Simulation summary

| Compound | Case | Theory | Remark | Result |
|---|---|---|---|---|
| O-terminated TiN(111) with 1 ML O on the sites of the next N layer and H on 1/3 of the O atoms | reaction O-H* + Mo(MeCp)(CO)2(NO) → O-Mo(CO)2(NO)* + MeCpH (Mo(MeCp)(CO)2(NO) = dicarbonyl(methylcyclopentadienyl)(nitrosyl)molybdenum), surface cell area 0.93 nm², p = 10 Pa | transition-state theory on optB88-vdW//r²SCAN+rVV10 | r2SCAN+rVV10 missed its lab check on sticking probabilities; the path was followed in a higher electronic state | log10 of the net rate per site in s⁻¹, ignoring competing reactions (150 °C) -6.6; log10 of the net rate per site in s⁻¹, ignoring competing reactions (250 °C) -5.7; log10 of the net rate per site in s⁻¹, ignoring competing reactions (350 °C) -5.1; log10 of the net rate per site in s⁻¹, ignoring competing reactions (450 °C) -4.6 |
| amorphous SiO2 with 4.1 OH per nm² | reaction [CH3O3S]* + HfCl4 → Cl* + [CH3O3S]HfCl3 at a full inhibitor layer of methanesulfonic acid (bound by MeSO3H + OH* → CH3SO3* + H2O; 3.4 per nm²), 1.45 nm² cell, gas at 10 Pa | transition-state theory on HSE06-D3(BJ)//r²SCAN+rVV10 | not checked against measurements; one patch of a glass that a learned potential made; the slab has a lower form; with estimated vibrations | log10 of the net rate per site in s⁻¹, ignoring competing reactions (150 °C) -3.0; log10 of the net rate per site in s⁻¹, ignoring competing reactions (250 °C) -1.5; log10 of the net rate per site in s⁻¹, ignoring competing reactions (350 °C) -1.5 |
| clean W(110) | reaction [CH3S]* + HfCl4 → Cl* + [CH3S]HfCl3 at a full inhibitor layer of methanethiol (bound by MeSH → CH3S* + ½ H2; 8.1 per nm²), surface cell area 1.48 nm², p = 10 Pa | transition-state theory on optB88-vdW//r²SCAN+rVV10 | not checked against measurements; from a constrained structure, not a true saddle; the final products' energy is unknown; with estimated vibrations | log10 of the net rate per site in s⁻¹, ignoring competing reactions (150 °C) -20.0; log10 of the net rate per site in s⁻¹, ignoring competing reactions (250 °C) -16.5; log10 of the net rate per site in s⁻¹, ignoring competing reactions (350 °C) -14.0 |
| clean Ru(0001) | reaction [C4H9S]* + HfCl4 → Cl* + [C4H9S]HfCl3 at a full inhibitor layer of butanethiol (bound by BuSH → C4H9S* + ½ H2; 5.7 per nm²), less one molecule per cell,, surface cell area 1.57 nm², p = 10 Pa | transition-state theory on r²SCAN+rVV10 | not checked against measurements; from a constrained structure, not a true saddle; the separated products may be too high; the top may be a constrained point on the way into the layer; with estimated vibrations | log10 of the net rate per site in s⁻¹, ignoring competing reactions (150 °C) -10.6; log10 of the net rate per site in s⁻¹, ignoring competing reactions (250 °C) -8.5; log10 of the net rate per site in s⁻¹, ignoring competing reactions (350 °C) -7.1 |
| amorphous Si3N4 with 4.3 NH2 and 4.3 NH per nm², carrying the product of Ru(dmbd)(CO)3 → Ru(dmbd)(CO)2* + CO | reaction Ru(dmbd)(CO)2* + H2 → RuH(CO)2(dmbd·H)*, surface cell area 1.16 nm², p = 10 Pa | transition-state theory on r²SCAN+rVV10 | not checked against measurements; a higher saddle may lie on the way; its edge-sharing tetrahedra may be unusually reactive; one patch of a glass that a learned potential made; the product can fall back, so it assumes a further step that takes 1 s; the slab has a lower form | log10 of the net rate per site in s⁻¹, ignoring competing reactions (150 °C) -13.1; log10 of the net rate per site in s⁻¹, ignoring competing reactions (250 °C) -12.6; log10 of the net rate per site in s⁻¹, ignoring competing reactions (350 °C) -12.3; log10 of the net rate per site in s⁻¹, ignoring competing reactions (450 °C) -12.1 |
| a-HfO₂ (6.7 OH/nm²) | reaction O-H* + Hf(MeCp)2Me(OMe) → O-Hf(MeCp)2Me* + MeOH (Hf(MeCp)2Me(OMe) = methoxo(methyl)bis(methylcyclopentadienyl)hafnium) at a full inhibitor layer of butanethiol (bound by BuSH + OH* → C4H9S* + H2O; 3.3 per nm²), surface cell area 1.19 nm², p = 10 Pa | transition-state theory on ωB97M-V//r²SCAN+rVV10 | not checked against measurements; a surface atom is drawn up, over an unknown barrier; an unconfirmed saddle; one patch of a glass that a learned potential made; other bonds change too; the separated products may be too high; with estimated vibrations | log10 of the net rate per site in s⁻¹, ignoring competing reactions (150 °C) -10.2; log10 of the net rate per site in s⁻¹, ignoring competing reactions (250 °C) -9.1; log10 of the net rate per site in s⁻¹, ignoring competing reactions (350 °C) -8.4 |
| a-Al₂O₃ (7.2 OH/nm²) | reaction [CH3S]* + MoCl5 → Cl* + [CH3S]MoCl4 at a full inhibitor layer of methanethiol (bound by MeSH + OH* → CH3S* + H2O; 4.5 per nm²), surface cell area 1.11 nm², p = 10 Pa | transition-state theory on HSE06-D3(BJ)//r²SCAN+rVV10 | not checked against measurements; from a constrained structure, not a true saddle; one patch of a glass that a learned potential made; the adsorbed product is only the whole precursor, with a bridging ligand; the products lie above the transition state; the slab has a lower form; with estimated vibrations | log10 of the net rate per site in s⁻¹, ignoring competing reactions (250 °C) 4.1; log10 of the net rate per site in s⁻¹, ignoring competing reactions (400 °C) 4.1; log10 of the net rate per site in s⁻¹, ignoring competing reactions (550 °C) 4.0 |
| clean Cu(111) | reaction SiMe3(NMe2) → C5H14NSi* + H* (by C-H scission; SiMe3(NMe2) = (dimethylamino)trimethylsilane), surface cell area 0.88 nm², p = 10 Pa | transition-state theory on optB88-vdW//r²SCAN+rVV10 | r2SCAN+rVV10 missed its lab check on sticking probabilities; assumes that the H is carried off | log10 of the net rate per site in s⁻¹, ignoring competing reactions (150 °C) -1.3; log10 of the net rate per site in s⁻¹, ignoring competing reactions (250 °C) -1.2; log10 of the net rate per site in s⁻¹, ignoring competing reactions (350 °C) -1.1; log10 of the net rate per site in s⁻¹, ignoring competing reactions (450 °C) -1.0 |
| bare Mo(110) | reaction MoO2Cl2 → MoO2Cl* + Cl* at a full inhibitor layer of (dimethylamino)trimethylsilane (bound by SiMe3(NMe2) → SiC5H14N* + ½ H2; 2.0 per nm²), 1.54 nm² cell, gas at 10 Pa | transition-state theory on rev-vdW-DF2//r²SCAN+rVV10 | not checked against measurements; an upper limit; the inhibitors move aside, over an unknown barrier; with estimated vibrations | log10 of the net rate per site in s⁻¹, ignoring competing reactions (250 °C) 4.2; log10 of the net rate per site in s⁻¹, ignoring competing reactions (400 °C) 4.2; log10 of the net rate per site in s⁻¹, ignoring competing reactions (550 °C) 4.1 |